DFT results

Within r2SCAN with HSE06 band edges, a native hafnium interstitial (Hf<sub>i</sub>) in zircon-type HfSiO<sub>4</sub> is found to have a (+/0) defect level above the top of the valence band of 5.59 eV and a (+/0) defect level below the bottom of the conduction band of 1.66 eV. Within HSE06, the (131) surface of monoclinic Mg<sub>5</sub>NiO<sub>6</sub> (magnesium nickel oxide) (No. 12) (Mg<sub>5</sub>NiO<sub>6</sub>-terminated, with Mg<sub>5</sub>NiO<sub>6</sub> beneath, from the bulk band edges) is found to have an ionisation energy of 5.78 eV. The (010) surface of orthorhombic SrCa<sub>3</sub>Te<sub>4</sub> (strontium calcium telluride) (No. 65) (Ca<sub>2</sub>Te<sub>2</sub>-terminated, with SrCaTe<sub>2</sub> beneath, from the bulk band edges) was studied in r2SCAN+rVV10, where its ionisation energy equals 4.88 eV. Within HSE06, C migration by the interstitial mechanism in BAs (F-43m) (zinc-blende, charge -2) is found to have a migration barrier at least along [0 0 1] of 1.44 eV. The (10-10) surface of hexagonal CaTa<sub>4</sub>O<sub>11</sub> (calcium tantalum oxide) (No. 182) (terminated by 2 O, with 2 O and 2 Ta beneath) was studied in r²SCAN, where its change in distance of the outermost O atoms from the slab midplane on relaxation equals 0.13 Å. Zr on Pr's site in CsPrS2 (R-3m) (in the growth that favours it most) was studied in r2SCAN+rVV10 with HSE06 band edges (remark: further charges may be stable), where its ΔE<sub>f</sub>(q = +1) with the Fermi energy at the VBM equals -1.93 eV, its ΔE<sub>f</sub>(q = 0) with the Fermi energy at the VBM equals 0.74 eV and its ΔE<sub>f</sub>(q = -1) with the Fermi energy at the VBM equals 4.19 eV. Within r²SCAN, the (011) surface of TaW2Mo (Immm) (ending in half a plane of Mo over W) is found to have an electron work function of 3.65 eV. tetragonal GaCrSnO<sub>6</sub> (gallium chromium tin oxide) (No. 102) was studied in r²SCAN, where its formation energy from the elements equals -1.82 eV atom⁻¹. Within r²SCAN, the (001) surface of orthorhombic TmPtSi (thulium platinum silicide) (No. 62) (PtSi-terminated, with Tm beneath) is found to have a directionally averaged tensile surface stress of 2.0 N/m. A native lithium interstitial (Li<sub>i</sub>) in cubic Li<sub>2</sub>PtH<sub>6</sub> (lithium platinum hydride) (No. 225) was studied in r2SCAN with HSE06 band edges, where its (+/0) defect level above the top of the valence band equals 3.86 eV and its (+/0) defect level below the bottom of the conduction band equals 0.03 eV. monoclinic Ba<sub>4</sub>YCo<sub>3</sub>O<sub>12</sub> (barium yttrium cobalt oxide) (No. 12) was studied in r²SCAN, where its formation energy from the elements equals -2.32 eV atom⁻¹. Within r2SCAN+rVV10 with HSE06 band edges, hydrogen in an interstitial position (H<sub>i</sub>) in chalcopyrite AgGaTe<sub>2</sub> (in the growth that favours it most) is found to have a defect formation energy at mid-gap of 1.90 eV. Within r²SCAN, the (111) surface of BaPtGa (P213) (ending in Ba over Ga) is found to have an electron work function of 3.05 eV. Nickel interstitial migration in bixbyite Y<sub>2</sub>O<sub>3</sub> (charge state 0) was studied in HSE06 (remark: this method missed its lab check), where its migration barrier in all three dimensions equals 1.59 eV. Aluminum incorporated on the magnesium sublattice (Al<sub>Mg</sub>) in monoclinic Ca<sub>5</sub>MgTe<sub>6</sub> (calcium magnesium telluride) (No. 12) was studied in r2SCAN+rVV10 with HSE06 band edges, where its ZPL energy for hole capture by the 0 charge state equals 1.29 eV, its E<sub>rel</sub> (h⁺ capture at q = 0) equals 0.33 eV, its mean phonon energy E<sub>ph</sub> for capture of a hole by the 0 charge state equals 16 meV, its lower limit on the Huang–Rhys factor for hole capture by a center of charge 0 equals 20.5, its classical hole capture barrier from the configuration coordinate diagram (initial charge 0) equals 0.70 eV and its luminescence band maximum for radiative capture of a hole by the defect with charge 0 equals 0.96 eV. A tungsten-on-magnesium antisite (W<sub>Mg</sub>) in orthorhombic Mg<sub>3</sub>WN<sub>4</sub> (magnesium tungsten nitride) (No. 31) (site 4b at 0.25 0.33 0.5, in the growth that favours it most) was studied in r2SCAN with HSE06 band edges, where its defect formation energy at mid-gap equals 4.08 eV.